Simulation summary

| Crystal | Symmetry | Case | Functional | Remark | Result | experiment |
|---|---|---|---|---|---|---|
| Li6AsSb | P-6m2, no. 187 | neutral interstitial O atom (O_i), 24-atom cell | HSE | - | calculated largest energy gap near the Fermi level 1.185 eV; calculated E_LUMO − E_HOMO 1.185 eV | - |
| stannite-type CZTS | - | substitutional Pb on the Zn site (Pb_Zn), 1 in 4 | HSE | - | calculated largest energy gap near the Fermi level 0.808 eV; calculated E_LUMO − E_HOMO 0.808 eV | - |
| ScO2 | C2/m | - | GW (G0W0 from r2SCAN) | - | calculated largest energy gap near the Fermi level 5.631 eV; calculated E_LUMO − E_HOMO 5.631 eV | - |
| ZrNb3O6 | R-3 | - | DD-RSH-CAM | - | calculated largest energy gap near the Fermi level 2.323 eV; calculated E_LUMO − E_HOMO 2.323 eV | - |
| K3B6O10Br | R3m | Rb substituting for K, 1 in 6 | r²SCAN | - | calculated largest energy gap near the Fermi level 5.909 eV; calculated E_LUMO − E_HOMO 5.909 eV | - |
| Rb2PbO3 | Pnma | Sn substituting for Pb, 1 in 4 | HSE | - | calculated largest energy gap near the Fermi level 2.915 eV; calculated E_LUMO − E_HOMO 2.915 eV | - |
| Hf2Se3Te | Pm, no. 6 | - | HSE06+D3(BJ) | - | calculated largest energy gap near the Fermi level 0.470 eV; calculated E_LUMO − E_HOMO 0.470 eV | - |
| Ga4Al2P3As3 | P-4m2, no. 115 | substitutional Se on the P site (Se_P) (next to 4 Ga), 8.33% Se | vdW-DF3-opt2 | - | calculated largest energy gap near the Fermi level 1.036 eV; calculated E_LUMO − E_HOMO 0.000 eV | - |
| Ga7AlSe7S | P3m1, no. 156 | - | B1WC | - | calculated largest energy gap near the Fermi level 1.788 eV; calculated E_LUMO − E_HOMO 1.788 eV | - |
| In3GaAl2N6 | R3, no. 146 | substitutional Si on the Ga site (Si_Ga), 1 in 4 | r2SCAN+rVV10 | - | calculated largest energy gap near the Fermi level 1.104 eV; calculated E_LUMO − E_HOMO 0.000 eV | - |
| Pb4Sn3Te7 | P-1, no. 2 | neutral Sn-site vacancy (V_Sn) (site 1 of 2), 28-atom cell | GGA-PBEsol | - | calculated largest energy gap near the Fermi level 0.441 eV; calculated E_LUMO − E_HOMO 0.000 eV | - |
| HfTiGe2O8 | Pmmm | S substituting for O (next to 1 Ge and 2 Ti), 6.25% S | HSE | - | calculated largest energy gap near the Fermi level 2.027 eV; calculated E_LUMO − E_HOMO 2.027 eV | - |
| post-perovskite magnesium metasilicate | - | substitutional Zr on the Mg site (Zr_Mg), 1 in 12 | HSE | - | calculated largest energy gap near the Fermi level 5.333 eV; calculated E_LUMO − E_HOMO 1.580 eV | undoped MgSiO3 (enstatite, Pbca): band gap = 8.8 eV (300 K, normal-incidence specular reflectance) |
| CsLiCu2Br4 | I222, no. 23 | neutral Cu-site vacancy (V_Cu), 32-atom cell | SOGGA11-X | doubtful | calculated largest energy gap near the Fermi level 3.229 eV; calculated E_LUMO − E_HOMO 3.229 eV; total spin moment m_s of the cell 1 Bohr magnetons | - |
| Rb2AcLaSe4 | P2/m | - | r²SCAN | - | calculated largest energy gap near the Fermi level 2.750 eV; calculated E_LUMO − E_HOMO 2.750 eV | - |
| In2GeSiO7 | Cm, no. 8 | substitutional Sn on the In site (Sn_In), 1 in 6 | r²SCAN | - | calculated largest energy gap near the Fermi level 2.836 eV; calculated E_LUMO − E_HOMO 0.000 eV | - |